Simulation summary

Task: estimate the DFT (PBE) result for HfZrTi2O8 [Cm] (+2.25% shear strain between [010] and [100]) (remark: doubtful).
Answer: hole effective mass mh* harmonically averaged over directions 4.716 mₑ

Task: estimate the DFT (PBEsol) result for Nb2TiVS8 [Cm] ((001) biaxial strain, ε = +2%).
Answer: net magnetic moment μ 0.10 μ_B/atom

Task: estimate the revTPSS result for ordered In0.5Ga0.5N [P3m1].
Answer: volume 13.6 Å^3/atom

Task: estimate the GFN1-xTB (tight binding) result for B5NP2As2 [R3m].
Answer: volume 11.3 Å^3/atom

Task: estimate the SCAN result for MgCo6Sn6 [P6/mmm].
Answer: electronic DOS in a window of about ±0.4 eV centered on the Fermi energy 0.765 states/eV per atom

Q: What does HSE06@PBE give for SiGe5 [I-4m2]?
A: The calculated band gap is 0.88 eV.

Q: What does r2SCAN meta-GGA give for YMnSi [P4/nmm]?
A: The electronic DOS in a window of about ±0.2 eV centered on the Fermi energy is 0.490 states/eV per atom, the spin polarization near EF is -59.15 % and the maximum local spin moment is 2.420 μB.

Task: estimate the DFT-LDA result for a sheet of W2S3Se (+1% biaxial strain in its plane).
Answer: hole effective mass mh* harmonically averaged over directions 1.736 mₑ

Q: What does DFT (PBEsol) give for GeSi2O6 [C2] (-1.6% uniaxial strain along [001])?
A: The distance from silicon to the furthest atom in its first coordination sphere is 1.641 angstrom and the average lateral strain is 0.393 %.

Q: What does CHGNet 0.3.0 (machine-learned potential) give for FeMn [Pm-3m]?
A: The minimum optical phonon frequency ω_min at the Γ point (imaginary modes negative) is 91.09 cm⁻¹.

Task: estimate the r2SCAN meta-GGA result for TiRuWN3 [Pm].
Answer: volume 10.2 Å^3/atom

Task: estimate the DFT (PBEsol) result for ordered Sc0.8Al0.2N [Immm].
Answer: distance from nitrogen to the furthest atom in its first coordination sphere 2.244 angstrom